First-principles data

According to r²SCAN+rVV10//rev-vdW-DF2, the reaction cyclo[C(CH2CH2)CHCHCHCH]* + O* → cyclo[C(CHCH2)CHCHCHCH]* + OH* on Mo(110) (remark: the same calculation in rev-vdW-DF2 missed its lab check) has an activation energy Ea (reference: reactants adsorbed separately) of 1.16 eV. According to optB88-vdW//rev-vdW-DF2, the reaction Ru(EtCp)(dmpd)* + O* → Ru(cyclo[C(CHCH3)CHCHCHCH])(dmpd)* + OH* on Ru(10-11) (dmpd: 2,4-dimethylpentadienyl) (remark: the same calculation in rev-vdW-DF2 missed its lab check) has an activation energy Ea (reference: reactants adsorbed separately) of 1.54 eV. At the optB88-vdW//rev-vdW-DF2 level, the reaction CHCHCHCHC* + O* → CHCHCCHC* + OH* on Co(0001) (remark: the same calculation in rev-vdW-DF2 missed its lab check) shows an activation energy Ea (reference: reactants adsorbed separately) of 1.44 eV. At the rev-vdW-DF2 level, the reaction CH2CHCHO* + O* → CH2CHCO* + OH* on Rh(111) (remark: this method missed its lab check) shows an activation energy Ea (reference: reactants adsorbed separately) of 1.50 eV.